Calculated properties

crystal & symmetry & case & functional & remark & result \\
\hline
BaSrW$_{2}$O$_{6}$ & P4/mmm & - & r²SCAN & - & density of states at the Fermi level 0.314 states/eV per atom \\
Ni2PdSn & Fm-3m & - & optB88-vdW & - & density of states at the Fermi level 0.625 states/eV per atom; mean Fermi velocity 5.534 10⁵ m/s \\
ZrNbN$_{2}$ & P3m1 & +0.75% shear strain between [1-100] and [0001] & GGA-PBE & - & density of states at the Fermi level 0.822 states/eV per atom; mean Fermi velocity 2.623 10⁵ m/s; energy relative to the unstrained cell 0.103 meV/atom; shear stress 0.307 GPa \\
ZnSiPBi & R3m & - & AM05 & doubtful: the k-mesh, or the interpolation on it, may be too coarse & density of states at the Fermi level 0.655 states/eV per atom; mean Fermi velocity 5.735 10⁵ m/s \\
TaCrC$_{2}$ & R$\bar{3}$m & - & AM05 & - & density of states at the Fermi level 0.554 states/eV per atom; mean Fermi velocity 3.547 10⁵ m/s; spin polarisation near the Fermi level 31.42 %; largest spin moment on one atom 1.630 μB \\
HfZr2CN2 & P3m1 & at 8 GPa & revTPSS & - & density of states at the Fermi level 0.302 states/eV per atom \\
B2NSb & P3m1 & +1% biaxial strain in the (0001) plane & GGA-PBE & - & density of states at the Fermi level 0.231 states/eV per atom; energy relative to the unstrained cell 1.687 meV/atom; mean in-plane stress, positive in tension 2.385 GPa \\
Ga$_{3}$SbN$_{4}$ & P3m1 & on the lattice of Ga3AlN4 & r²SCAN+SOC & - & density of states at the Fermi level 0.171 states/eV per atom \\
ScCd$_{4}$ & I4/m & -3% uniaxial strain along [001] & GGA-PBE & - & density of states at the Fermi level 0.569 states/eV per atom \\
TaNbSb2 & Imm2 & - & GGA-PBE & - & density of states at the Fermi level 0.118 states/eV per atom \\
RuNiAl$_{2}$ & P4/mmm & - & GGA-PBE & - & density of states at the Fermi level 0.343 states/eV per atom; mean Fermi velocity 5.421 10⁵ m/s \\
ordered FeGe$_{0.25}$Si$_{0.75}$ & R3 & - & r²SCAN & - & density of states at the Fermi level 0.681 states/eV per atom; spin polarisation near the Fermi level -68.96 %; largest spin moment on one atom 1.332 μB \\